Compound, Case, Functional, Remark, Activation energy from the adsorbed state [eV], Transition-state energy relative to the separated reactants [eV], E_a (reverse) [eV], ΔE‡_overall (maximum of E_j − E_i with state j after state i) [eV]
amorphous SiO₂ with 4.1 × 10¹⁴ F atoms/cm², "etch step (*O)2SiF2 + COF2(g) → (*O)SiF3 + *OCOF (COF2 breaking the Si-O back bond; once the site has reacted with 1 HF), Si center, neighbors before reaction F (1.56 Å), F (1.57 Å), O (1.60 Å) and O (1.60 Å), scission of the 1.60 Å bond, 1.45 nm² cell", rev-vdW-DF2//r2SCAN+rVV10, "r2SCAN+rVV10 missed its lab check on barriers; one patch of a glass that a learned potential made; one site of one small amorphous model; the surface is metastable, as it has a lower form", 1.77, 1.40, 1.93, 1.77